First-principles data

1. wurtzite gallium mononitride, Ga-site vacancy adjacent to substitutional B on the Ga site, charge -2, spin 1/2, about C1 symmetry, nucleus: N with 1 B at 1.60 Å and 2 Ga at 1.99 to 2.00 Å, with the most spin: r2SCAN on HSE06 geometries (remark: in a test radical the isotropic part was over 25% off the all-electron value) ¹⁴N isotropic hyperfine coupling constant 61.4 MHz, nitrogen-14 anisotropic hyperfine parameter (A∥ − a)/2 38.2 MHz
2. disilicon dinitride oxide (Cmc21), Si-site vacancy adjacent to substitutional F on the O site, charge -1, spin 1, about C1 symmetry, nucleus: N with 2 Si at 1.69 to 1.71 Å, 3.04 Å from the atom with the most spin: r2SCAN on HSE06 geometries (remark: in a test radical the isotropic part was over 25% off the all-electron value) ¹⁴N isotropic hyperfine coupling constant 31.5 MHz, nitrogen-14 anisotropic hyperfine parameter (A∥ − a)/2 16.9 MHz
3. wurtzite aluminium nitride (P63mc), Al on the N site, charge 0, spin 1, about C3v symmetry, nucleus: N with 4 Al at 1.86 to 1.92 Å, 3.4 Å from the atom with the most spin, mean of 3 alike: DD-PBE0 on HSE06 geometries ¹⁴N isotropic hyperfine coupling constant 1.88 MHz, nitrogen-14 anisotropic hyperfine parameter (A∥ − a)/2 0.55 MHz, ¹⁴N quadrupole coupling constant e²qQ/h -0.51 MHz, Voronoi atomic spin population ρ 0.019 electrons
4. beta-trisilicon tetranitride (P63/m), interstitial O atom adjacent to an interstitial O atom, charge -1, spin 1/2, about C1 symmetry, nucleus: N with 1 N at 1.36 Å and 2 Si at 1.73 to 1.75 Å, 1.36 Å from the atom with the most spin: DD-PBE0 on HSE06 geometries ¹⁴N isotropic hyperfine coupling constant -3.17 MHz, nitrogen-14 anisotropic hyperfine parameter (A∥ − a)/2 4.85 MHz, Voronoi atomic spin population ρ 0.084 electrons
5. monoclinic hafnium dioxide, interstitial F atom adjacent to substitutional N on the O site, charge -1, spin 1/2, on the O site with 3 Hf at a mean 2.08 Å, about C1 symmetry, nucleus: N with 3 Hf at 2.10 to 2.15 Å and 1 F at 2.15 Å, part of the defect and with the most spin: r2SCAN on HSE06 geometries (remark: this charge is never the stable one; in a test radical the isotropic part was over 25% off the all-electron value) ¹⁴N isotropic hyperfine coupling constant 50.3 MHz, nitrogen-14 anisotropic hyperfine parameter (A∥ − a)/2 37.7 MHz